Calculated properties

ordered Ti$_2$Al$_{0.5}$Ga$_{0.5}$ [Cmmm] by PET-OMat-S (machine-learned potential) -> formation energy -0.32 eV per atom
CdTiWO6 [P-31c] by OFR2 -> theoretical smallest direct gap 2.762 eV
BiCoHf$_3$ [P2$_1$/m] by DFT-PBEsol -> density of states within about 0.2 eV of the Fermi level 0.780 states/eV per atom
BiAgBa [P6$_3$/mmc], (11$\bar{2}$0) in-plane biaxial strain of -3% by DFT-PBEsol -> strain normal to the (11-20) plane 1.902 %
orthorhombic HgO, uniaxial strain ε = +1.5% along [100] by rev-vdW-DF2 (remark: without LO-TO splitting) -> highest zone-center phonon frequency 552 cm⁻¹
antiperovskite GaNi$_3$C by r²SCAN+rVV10 -> volume 10.4 Å³ per atom
Au$_5$Ir$_3$ [P4/mmm] by SevenNet-l3i5 (machine-learned potential) -> shear modulus (Hill average) 28.76 GPa, Young's modulus (Hill average) 82.54 GPa, elastic constant C11 299.3 GPa, elastic constant C12 159.8 GPa, elastic constant C13 191.4 GPa, elastic constant C33 231.2 GPa
Zr$_4$SiN$_5$ [R$\bar{3}$m] by optPBE-vdW -> volume 11.5 Å³ per atom